Simulation summary

PBEsol predicts that Na2SeCl3I3 (space group R3m) (at 2 GPa) has a volumetric mass density of 3.849 g/cm3, an average nearest-neighbor distance of 2.688 Å and an avg. NN distance at the Na site (12 neighbors) of 3.636 Å.

PBEsol predicts that Sn6S5Se (space group P-3m1, no. 164) has a volumetric mass density of 5.472 g/cm3, an average nearest-neighbor distance of 2.880 Å, a length of lattice vector a of 4.083 Å, a cell length c of 19.99 Å and an avg. NN distance at the Sn site (6 neighbors) of 2.887 Å.

PBEsol predicts that Hf2SiN4 (space group Cc, no. 9) has a volumetric mass density of 9.136 g/cm3, an average nearest-neighbor distance of 1.870 Å, a length of lattice vector a of 6.650 Å, a b-axis lattice constant of 10.37 Å, a cell length c of 5.691 Å and a lattice parameter β (conventional cell) of 125.2 degrees.

PBEsol gives cubic magnesium stannide a volumetric mass density of 3.623 g/cm3, an average nearest-neighbor distance of 2.920 Å, a length of lattice vector a of 6.744 Å and an avg. NN distance at the Sn site (8 neighbors) of 2.920 Å. Experiment gives Mg2Sn (Fm-3m) a density of 3.53 g/cm³ (298 K) and a = 6.765 Å (300 K).

r2SCAN gives SnZrHf2O8 (space group R3m, no. 160) a volumetric mass density of 8.852 g/cm3, an average nearest-neighbor distance of 2.188 Å, a length of lattice vector a of 3.563 Å, a cell length c of 35.56 Å and an avg. NN distance at the Sn site (8 neighbors) of 2.197 Å.

PBEsol predicts that ordered AlP0.5As0.25Sb0.25 (space group Cm, no. 8) has a volumetric mass density of 3.311 g/cm3, an average nearest-neighbor distance of 2.414 Å, a length of lattice vector a of 13.32 Å, a b-axis lattice constant of 4.023 Å, a cell length c of 6.968 Å and a lattice parameter β (conventional cell) of 100.1 degrees.

PBE predicts that NbOTe (space group Cmmm, no. 65) has a volumetric mass density of 6.930 g/cm3, an average nearest-neighbor distance of 2.320 Å, a length of lattice vector a of 6.790 Å, a b-axis lattice constant of 10.11 Å, a cell length c of 3.303 Å and a first-shell ⟨d⟩ at the Nb site of 2.097 Å.

PBEsol predicts that Hg6S5Se (space group P3m1) has a volumetric mass density of 7.646 g/cm3, an average nearest-neighbor distance of 2.559 Å, a length of lattice vector a of 4.194 Å, a cell length c of 20.57 Å and an avg. NN distance at the Hg site (4 neighbors) of 2.570 Å.